First-principles data

r²SCAN run on CrAu14Al [Amm2] finished: calculated band gap = 0.00 eV
r²SCAN run on Zr4Ni3As8 [P-4m2] finished: interband ε2 (0.5 eV) = 73, interband ε2 (0.75 eV) = 50, interband ε2 (1 eV) = 43, interband ε2 (1.25 eV) = 38, interband ε2 (1.5 eV) = 30, interband ε2 (2 eV) = 21
r2SCAN+rVV10 shifted to the HSE06 gap run on Ba2SiTe4 [P21/m] finished: calculated onset above band gap = 0.12 eV, onset of direct absorption at 10 per μm = 2.84 eV, direct absorption at 589 nm = 1.2 per μm, efficiency of an ideal solar cell 0.5 μm thick by direct absorption = 20.8 %
r²SCAN run on MgCdPtO4 [Imma] finished: electron effective mass = 0.48 m_e
r2SCAN with spin–orbit coupling run on BiBr2F [Immm] finished: valence spin splitting = 0.00 meV, valence spin splitting coefficient α = 0.00 eV Å, conduction spin splitting = 0.00 meV, conduction spin splitting coefficient α = 0.00 eV Å
r²SCAN run on Zr3Ga2 [P4/mbm] finished: interband ε2 (0.5 eV) = 92, interband ε2 (0.75 eV) = 64, interband ε2 (1 eV) = 33, interband ε2 (1.25 eV) = 24, interband ε2 (1.5 eV) = 19, interband ε2 (2 eV) = 11
r²SCAN run on EuCo2P2 [I4/mmm] finished: interband ε2 (3 eV) = 6.6, interband ε2 (5 eV) = 9.0
r2SCAN+U shifted to the HSE06 gap run on Sr2YWO6 [C2/m] finished: refractive index at long wavelengths = 2.11, electronic permittivity = 4.45, refractive index at 589 nm = 2.19, birefringence at long wavelengths = 0.035, birefringence at 589 nm = 0.068, onset of direct absorption at 1 per μm = 2.78 eV
r2SCAN+rVV10 run on C16H14BaO8 [C2/c] finished: gap slope with pressure = -137 meV/GPa, calculated gap slope with log volume = 1.73 eV, calculated least direct gap slope with log volume = 1.45 eV, hydrostatic bulk modulus = 12.6 GPa
r²SCAN run on Th6Mg23 [Fm-3m] finished: states at Fermi level with spin-orbit coupling = 0.72 per eV per atom
r2SCAN+rVV10 run on K2SrCl4 [Pbam] finished: volume = 30.6 Å³/atom
r²SCAN run on ScNi2In [P63/mmc] finished: electrons per atom (filled shells, In 5p) = 2.5, band centre from the Fermi level (filled shells, In 5p) = -3.02 eV
r²SCAN run on CsHgBe2F8 [C2/m] finished: volume = 16.0 Å³/atom
r2SCAN+rVV10 run on Rb2YAcS4 [P2/m] finished: calculated band gap = 2.80 eV
r²SCAN run on VPtSi [P63/mmc] finished: largest spin moment within a sphere = 1.99 μB, mean spin splitting in the top 1 eV of filled states = 0.074 eV, mean spin splitting in the bottom 1 eV of empty states = 0.12 eV, largest spin polarisation of a current = 0.0 %, best other order less best altermagnet = 45 meV per magnetic atom
r²SCAN run on Ba5Pd2Au5 [C2/m] finished: states at the Fermi level per eV per atom of its element (Ba 5d) = 0.67, states at the Fermi level per eV per atom of its element (Pd 4d) = 0.15, states at the Fermi level per eV per atom of its element (Au 5d) = 0.051
r2SCAN+rVV10 shifted to the HSE06 gap run on RbKLi2Te2 [P4mm] finished: onset of direct absorption at 1 per μm = 3.29 eV, calculated onset above band gap = 0.07 eV, onset of direct absorption at 10 per μm = 3.83 eV, direct absorption at 589 nm = 0.00 per μm, efficiency of an ideal solar cell 0.5 μm thick by direct absorption = 2.2 %
r2SCAN with spin–orbit coupling run on Cs2TlSc3F12 [R-3m] finished: valence spin splitting = 0.00 meV, valence spin splitting coefficient α = 0.00 eV Å, conduction spin splitting = 0.00 meV, conduction spin splitting coefficient α = 0.00 eV Å
r2SCAN+rVV10 run on Tl2Cr2TeSe6 [C2/m] finished: magnetic moment = 0.55 μB/atom
r2SCAN+U run on MgCo4O8 [C2/m] finished: magnetic moment = 0.00 μB/atom
r²SCAN run on Sc2Ir3In [P-3m1] finished: shear modulus = 92.9 GPa, Young's modulus = 239 GPa, Poisson ratio = 0.29, density = 13.1 g/cm³, hydrostatic bulk modulus = 189 GPa, universal anisotropy index = 0.17
r2SCAN+rVV10 shifted to the HSE06 gap run on Ba2MgBi2 [Cmc21] finished: calculated onset above band gap = 0.15 eV, onset of direct absorption at 10 per μm = 1.85 eV, direct absorption at 589 nm = 21 per μm, efficiency of an ideal solar cell 0.5 μm thick by direct absorption = 26.7 %
r2SCAN+U+rVV10 run on CuMn2O6 [P-31m] finished: permittivity at 633 nm (ε1) = 6.9, permittivity at 633 nm (ε2) = 4.8
r2SCAN shifted to the HSE06 gap with spin–orbit coupling run on BiCuW2O8 [P-1] finished: refractive index at 589 nm (at 15° from c) = 2.39, refractive index at 589 nm (at 11° from a) = 2.79, refractive index at 589 nm (nearly perpendicular to the ac plane) = 3.03
r2SCAN+rVV10 shifted to the HSE06 gap run on BiSF [P3m1] finished: refractive index at long wavelengths = 2.74, electronic permittivity = 7.51, refractive index at 589 nm = 3.06, birefringence at long wavelengths = 0.129, birefringence at 589 nm = 0.064, onset of direct absorption at 1 per μm = 2.19 eV
r²SCAN run on La6In5Sn [Immm] finished: interband ε2 (3 eV) = 9.8, interband ε2 (5 eV) = 5.9
r²SCAN run on spinel CdCr2Se4 [Fd-3m] finished: electrons per atom (filled shells, Cd 4d) = 10, band centre from the valence band top (filled shells, Cd 4d) = -8.45 eV, electrons per atom (filled shells, Cr 3d) = 4.7, band centre from the valence band top (filled shells, Cr 3d) = -2.10 eV, electrons per atom (filled shells, Se 4p) = 4.8, band centre from the valence band top (filled shells, Se 4p) = -2.71 eV
r²SCAN run on Zr2Nb2Rh [I4/mmm] finished: electrons per atom (filled shells, Zr 4d) = 3.0, band centre from the Fermi level (filled shells, Zr 4d) = -2.02 eV, electrons per atom (filled shells, Nb 4d) = 4.3, band centre from the Fermi level (filled shells, Nb 4d) = -1.56 eV, electrons per atom (filled shells, Rh 4d) = 8.3, band centre from the Fermi level (filled shells, Rh 4d) = -2.92 eV
r²SCAN run on SrLa8Co4 [I4/m] finished: states at the Fermi level = 0.87 per eV per atom
r2SCAN+rVV10 run on CsLi2TeI [I4mm] finished: electrons per atom (filled shells, Cs 5p) = 6.0, band centre from the valence band top (filled shells, Cs 5p) = -8.15 eV, electrons per atom (filled shells, Te 5s) = 1.8, band centre from the valence band top (filled shells, Te 5s) = -9.19 eV, electrons per atom (filled shells, Te 5p) = 5.4, band centre from the valence band top (filled shells, Te 5p) = -0.57 eV
r²SCAN run on VMoSi [P-62m] finished: nearest neighbours (V–Si) = 2.35 Å, nearest neighbours (Mo–Si) = 2.59 Å
r²SCAN run on Sr2Pt4GaAl3 [P-4m2] finished: bulk modulus = 105 GPa